With HSEsol, we obtain for the (010) surface of La4AuBr5 [C2/m] (4.1 Å film) (remark: doubtful: it includes the strain energy of another functional's geometry) a surface formation energy of 0.55 J/m².

With DFT-r2SCAN, we obtain for the (10-11) face of RhCo₄ [R-3m, No. 166] (slab thickness = 8.8 Å) a surface formation energy of 2.43 J/m².

With DFT-HSE06, we obtain for the (10-10) surface of La2Cu3Al [P63/mmc] (9.6 Å film) (remark: doubtful: it includes the strain energy of another functional's geometry) a surface formation energy of 0.97 J/m².

With PET-OMAD-S (machine-learned potential), we obtain for the (010) face of TaWMo₂ [Immm, No. 71] (slab thickness = 11.2 Å) a surface formation energy of 3.08 J/m².

Calculations on the (0001) face of Mo₃InS₃ [P6₃/m, No. 176] (slab thickness = 11.1 Å) with r2SCAN+SOC (remark: doubtful: it includes the strain energy of another functional's geometry) yield a surface formation energy of 0.99 J/m².

With HSE12, we obtain for the (010) surface of K3F2Br [Immm] (13.1 Å film) (remark: doubtful: it includes the strain energy of another functional's geometry) a surface formation energy of 0.20 J/m².

With DFT-HSE06, we obtain for the (100) surface of Ba2CaB2S6 [C2/m] (14.9 Å film) a surface formation energy of 0.46 J/m².

Calculations on the (110) surface of Ti2TaMn [P4/mmm] (12.6 Å film) with optB88-vdW (remark: doubtful: it includes the strain energy of another functional's geometry) yield a surface formation energy of 2.29 J/m².

With r2SCAN+SOC, we obtain for the (001) surface of BaIr4Si4 [I4/m] (4.1 Å film) (remark: doubtful: it includes the strain energy of another functional's geometry) a surface formation energy of 1.57 J/m².

Calculations on the (11-20) face of Ba₂Rh [P-3m1, No. 164] (slab thickness = 8.8 Å) with HISS (remark: doubtful: it includes the strain energy of another functional's geometry) yield a surface formation energy of 0.35 J/m².

Calculations on the (11-20) surface of BaCa2Br6 [P-31m] (3.7 Å film) with r2SCAN+D3(BJ)+SOC (remark: doubtful: it includes the strain energy of another functional's geometry) yield a surface formation energy of 0.31 J/m².

Calculations on the (101) face of Ta₄MnSi [P4/mcc, No. 124] (slab thickness = 7.8 Å) with DFT (LDA) (remark: doubtful: it includes the strain energy of another functional's geometry) yield a surface formation energy of 3.09 J/m².

With AM05, we obtain for the (010) surface of Na2Cu2ZrS4 [C2/m] (7.4 Å film) (remark: doubtful: it includes the strain energy of another functional's geometry) a surface formation energy of 0.69 J/m².

With r2SCAN+D3(BJ)-ATM, we obtain for the (001) surface of Ca5Pd2 [C2/c] (3.8 Å film) a surface formation energy of 0.75 J/m².

With MACE-MPA-0 (machine-learned potential), we obtain for the (110) face of HfZrMoIr [F-43m, No. 216] (slab thickness = 11.5 Å) a surface formation energy of 2.19 J/m².

Calculations on the (100) surface of YNiSiN [P4/nmm] (5.4 Å film) with DFT-PBEsol yield a surface formation energy of 1.89 J/m².

With PET-OMat-S (machine-learned potential), we obtain for the (100) face of Sc₄TiN₄ [I4/m, No. 87] (slab thickness = 13.9 Å) a surface formation energy of 1.70 J/m².

Calculations on the (100) surface of PbO2 [C2/m] (7.8 Å film) with DFT-r2SCAN yield a surface formation energy of 0.75 J/m².

Calculations on the (010) face of V₄Rh [C2/m, No. 12] (slab thickness = 4.1 Å) with DFT-HSE06 (remark: doubtful: it includes the strain energy of another functional's geometry) yield a surface formation energy of 2.71 J/m².

Calculations on the (110) surface of Cu2CdSiS2Se2 [Fmm2] (5.5 Å film) with DFT-HSE06 yield a surface formation energy of 0.37 J/m².

Calculations on the (10-11) face of MgZr₂ [C2/m, No. 12] (slab thickness = 13.7 Å) with DFT-PBEsol yield a surface formation energy of 1.41 J/m².

Calculations on the (100) face of Ag₄Al₃ [Immm, No. 71] (slab thickness = 4.6 Å) with DFT (LDA) (remark: doubtful: it includes the strain energy of another functional's geometry) yield a surface formation energy of 1.32 J/m².

With HISS, we obtain for the (101) face of Nb₅W₄Mo [P4/mmm, No. 123] (slab thickness = 9.4 Å) (remark: doubtful: it includes the strain energy of another functional's geometry) a surface formation energy of 3.59 J/m².

Calculations on the (100) surface of SrAu2Al2 [P4/nmm] (4.4 Å film) with PET-MAD-S 1.6 (machine-learned potential) yield a surface formation energy of 0.95 J/m².

Calculations on the (010) face of Sc₆IrAg₅ [Cmmm, No. 65] (slab thickness = 14.3 Å) with PET-OMAD-S (machine-learned potential) yield a surface formation energy of 1.14 J/m².

With BLYP, we obtain for the (110) face of Cd₂SeTe [I-42d, No. 122] (slab thickness = 6.7 Å) a surface formation energy of 0.21 J/m².

With DFT-r2SCAN, we obtain for the (110) surface of TiFeIrGa [F-43m] (4.2 Å film) (remark: doubtful) a surface formation energy of 1.97 J/m².

Calculations on the (100) face of Cr₂As [P4/nmm, No. 129] (slab thickness = 8.7 Å) with DFT (LDA) (remark: doubtful: it includes the strain energy of another functional's geometry) yield a surface formation energy of 2.46 J/m².

Calculations on the (010) face of Cs₂Ge₃Te₅ [C2/m, No. 12] (slab thickness = 4.3 Å) with AM05 (remark: doubtful: it includes the strain energy of another functional's geometry) yield a surface formation energy of 0.16 J/m².

Calculations on the (11-20) face of LiLuTe₂ [R-3m, No. 166] (slab thickness = 6.3 Å) with r2SCAN+SOC (remark: doubtful: it includes the strain energy of another functional's geometry) yield a surface formation energy of 0.74 J/m².

Calculations on the (010) face of Fe₅Si [Cmmm, No. 65] (slab thickness = 5.9 Å) with N12 (remark: doubtful: it includes the strain energy of another functional's geometry) yield a surface formation energy of 3.04 J/m².

Calculations on the (010) face of In₅NP₃As [Cm, No. 8] (slab thickness = 6.1 Å) with MS1 (remark: doubtful: it includes the strain energy of another functional's geometry) yield a surface formation energy of 0.65 J/m².